When As on O's site in alpha-quartz SiO2 (space group P3221) is calculated with r2SCAN, the local moment on the As atom (charge +4, in its PAW sphere) is 0.46 μB, the local moment on the As atom (charge +2, in its PAW sphere) is 0.44 μB and the local moment on the As atom (charge 0, in its PAW sphere) is 0.41 μB.